Computed values

Q: What does mBEEF give for a ZrNbSb(0 0 1) slab (space group I4/mmm) (film 7.4 angstroms in thickness)?
A: The N(E) within ~0.2 eV of EF is 0.578 states/eV per atom.

Task: estimate the DFT-r2SCAN result for a RuBiSb(1 1 0) slab (space group P21/c) (film 8.7 angstroms in thickness).
Answer: mean nearest-neighbour (NN) spacing 2.594 angstrom, vertical distance between the film's topmost and bottommost nuclei 9.040 angstrom and shortest interatomic distance d_min 2.520 angstrom